Simulation summary

Within r2SCAN meta-GGA, TaNbCr2Mo2 (Imm2) is found to have an atomic volume of 15.4 Å3/atom.